Simulation summary

SevenNet-0 (machine-learned potential) predicts that zinc tin trioxide (ZnSnO3) (C2/m) has a lowest optical phonon at the zone centre (negative if imaginary) of 69.58 cm⁻¹.